Simulation summary

We ran PET-OMat-S (machine-learned potential) on Al₂PBi [I4̄2d, No. 122] ([001] axis strained by +3%, remaining dimensions unchanged) and found that its strain energy is 6.213 meV atom⁻¹ and its longitudinal stress in uniaxial tension (+) or compression (−) is 2.504 GPa.

When Fe2Si [P-3m1] (+1% biaxial strain in the (0001) plane) is calculated with r²SCAN (remark: doubtful), the V/N is 10.9 Å3/atom.

When W₂Nb₂C₃ [Imm2, No. 44] is calculated with LDA, the calculated electronic band gap is 0.00 eV.

When GaLiK₂F₆ [Fm3̄m, No. 225] is calculated with GGA-PBEsol, the lowest Γ-point phonon frequency excluding acoustic modes (imaginary reported as negative) is 90.16 1/cm, the orientation-averaged phonon thermal conductivity at room temperature is 1.973 W m-1 K-1 and the directionally averaged lattice thermal conductivity at room temperature without isotope scattering is 1.976 W m-1 K-1.

We ran HSE on YNa₃O₃ [Pm3̄m, No. 221] (constrained to the Na₃LaO₃ lattice) and found that its calculated lowest direct bandgap is 2.957 eV.

We ran MGGAC on 6H-SiC (+1% (101̄0) biaxial strain) and found that its calculated electronic band gap is 2.63 eV. Experiment gives unstrained SiC (6H, P63mc) a band gap of 2.86 eV (298 K, indirect).

We ran GGA-PBEsol on Na₂TeF₆ [P3̄1m, No. 162] and found that its mean electronic dielectric constant ε∞ is 2.369, its direction-averaged n(0) is 1.539 and its ne − no is 0.006.

We ran HSE on cubic Al₃Zr (remark: without LO-TO splitting) and found that its highest Γ-point phonon frequency is 330 1/cm.

We ran r²SCAN on CaB₂C₂ [I4/mcm, No. 140] and found that its calculated lowest direct bandgap is 1.049 eV.

When RuCu2Al [F-43m] is calculated with HSE12s, the V/N is 12.6 Å3/atom.

When OsRb₂O₂F₄ [C2/m, No. 12] (+0.75% shear, axes [010] and [100]) is calculated with GGA-PBEsol (remark: doubtful), the static dielectric constant κ is 8.6.

When CuRu₂Nb [Fm3̄m, No. 225] is calculated with vdW-DF-cx, the V/N is 14.1 Å3/atom.

We ran r²SCAN on InTlSr₂Br₂Cl₄ [P1, No. 1] and found that its formation energy from the elements is -2.03 eV atom⁻¹.

When KBrCl₂ [R3̄m, No. 166] is calculated with WC, the calculated lowest direct bandgap is 2.517 eV.

We ran GGA-PBEsol on SrIn2 [I41/amd] and found that its density of states N(E) averaged over approximately EF ± 0.2 eV is 0.572 states/eV per atom, its Drude plasma energy ħω_p averaged over directions is 4.065 eV, its unscreened plasma energy in the basal plane is 4.292 eV, its Drude plasma frequency for light polarized along c is 3.568 eV, its orientation-averaged ρλ product is 17.55 10⁻¹⁶ Ω m² and its in-plane ρ0 × λ (⊥ c) is 15.12 10⁻¹⁶ Ω m².

We ran GGA-PBEsol on Zr₂Lu₂O₇ [Fd3̄m, No. 227] (constrained to the La₂Zr₂O₇ lattice) and found that its calculated lowest direct bandgap is 2.531 eV.

When Ti2CuGe [P4/mmm] (-1% biaxial strain in the (001) plane) is calculated with optPBE-vdW, the V/N is 15.0 Å3/atom.

When Ga₅N₂As₂Sb [R3m, No. 160] (+2% (0001) biaxial strain) is calculated with BEEF-vdW (remark: doubtful: differences from other cells or methods may come from unequal k-meshes, smearings or other settings), the lowest Γ-point phonon frequency excluding acoustic modes (imaginary reported as negative) is 39.31 1/cm.

When WMo₃N₂ [Pmm2, No. 25] (ε_[001] = -1%, uniaxial) is calculated with r²SCAN+SOC, the V/N is 11.9 Å3/atom.

We ran LDA on Ga₄PAsSb₂ [Pmm2, No. 25] (ε_[010] = -0.75%, uniaxial) and found that its calculated electronic band gap is 0.00 eV.

We ran GGA-PBEsol on Mo₂CaBaO₈ [I4̄, No. 82] and found that its V/N is 14.6 Å3/atom.

We ran r²SCAN on CuAsO₄ [I4̄, No. 82] and found that its V/N is 12.8 Å3/atom.

When Ru₃FeSc₄ [Im3̄m, No. 229] is calculated with GGA-PBEsol, the V/N is 15.7 Å3/atom.

When PbAl₂Br₆ [R3, No. 146] (constrained to the Ga₂PbBr₆ lattice) is calculated with r²SCAN+D3(BJ) (remark: without LO-TO splitting), the highest Γ-point phonon frequency is 482 1/cm.